According to SG4, InTe [Fm-3m] (at 1.5 GPa) has a bulk modulus B_0 of 58 GPa. In the lab, InTe (6-coordinate, Fm-3m) at ambient pressure shows a bulk modulus of 69.7 GPa.
According to r²SCAN, Ni4 Ta3 [I4/mmm] (-2% uniaxial strain parallel to [100]) has a lattice constant c of 19.48 Å, a density ρ of 13.52 g/cc, an average nearest-neighbor distance of 2.574 Å, a smallest first-neighbour distance of tantalum of 2.573 Å, a maximum first-shell bond length around tantalum of 3.182 Å and a mean lateral strain ε_lat of 0.790 %.
At the MACE-MPA-0 (machine-learned potential) level, Al2 Cr6 O1 [P-3m1] (remark: doubtful: it relaxed to a cell whose proportions differ from the given one's by over 8%) shows a bulk modulus B_0 of 77 GPa.
At the r²SCAN level, Ge1 Ti1 Zr1 [P-62m] shows an a-axis length of 7.309 Å, a lattice constant c of 3.634 Å, a density ρ of 6.273 g/cc, an average nearest-neighbor distance of 2.744 Å, a smallest first-neighbour distance of zirconium of 2.657 Å and a maximum first-shell bond length around zirconium of 2.720 Å.
According to OFR2, K2 Pd1 S2 [Pbam] has a volume of 23.8 A^3/atom.
At the LAK level, Mg1 O8 Zn7 [P3m1] (remark: doubtful: it includes the strain energy of another functional's geometry) shows a formation energy from the elements of -1.94 eV/atom.
According to MACE-MPA-0 (machine-learned potential), Ag1 Ba2 Ni1 Sb2 [P-6m2] has an isotropic shear modulus μ (Hill approximation) of 23.80 GPa, a VRH-averaged elastic modulus E of 60.60 GPa, a C11 of 90.36 GPa, a C12 of 44.02 GPa, a C13 of 24.49 GPa and a C33 of 54.77 GPa.
According to r²SCAN, Cd1 Ge1 Se4 Zn1 [I-4] ((001) in-plane biaxial strain of -4.5%) has an effective mass of electrons of 0.17 mₑ.
At the HSE level, Bi1 Li6 O8 Ta1 [Fmm2] (-2% uniaxial strain parallel to [010]) shows an effective mass of electrons of 1.08 mₑ.
According to r²SCAN, Ti8C2N3 [C2/m] (+0.75% biaxial strain in the (001) plane) has a maximum first-shell bond length around nitrogen of 2.114 Å and a strain along the (001) plane normal of -0.460 %.
At the BEEF-vdW level, Mn1 O8 V3 Zn2 [R-3m] ((0001) in-plane biaxial strain of +1.5%) shows a magnetic moment of 0.71 μB per atom.
According to GGA-PBEsol, a sheet of Nb1 Pt1 Se2 Te2 (remark: doubtful) has a work function φ of 4.42 eV.
According to r²SCAN, Cu2ZnSnS4 [I-4] (+1.6% biaxial strain in the (110) plane) has a calculated direct band gap of 0.454 eV.
According to HSE, Hf1 Mg1 O6 Sc2 [P-6m2] has a calculated direct band gap of 2.215 eV.
According to HSE06+D3(BJ), BiAs7S12 [Pm] (remark: doubtful: it includes the strain energy of another functional's geometry) has a formation energy from the elements of -0.23 eV/atom.
According to PBEsol+D3, carbon disulfide (CS2) [Cmce] (at 2 GPa) has a calculated direct band gap of 2.739 eV.